Simulation summary

amorphous InGaZnO4 (cooled at 270 K/ps), O atom (bonded to 2 Ga and 2 Zn; 3.95 Å from the defect) at interstitial H (charge -1; as a hydroxyl; nearest metals Ga at 2.2 Å, Ga at 2.3 Å, Ga at 2.6 Å, Zn at 2.7 Å and Ga at 2.8 Å) / LAK on r2SCAN geometries (remark: such values missed their lab check; a learned potential made the glass; metals trap two of the electrons, and in HSE06 such forms are almost never as stable as charge +1; includes a lasting rearrangement of the glass) / electric quadrupole coupling constant C_Q of the O-17 nucleus: 2.52 MHz